formula, space group, system, functional, remark, top zone-centre optical mode [1/cm]
GeHf2, I4/mcm, -1% uniaxial strain parallel to [110], HSE06 hybrid DFT, without LO-TO splitting, 254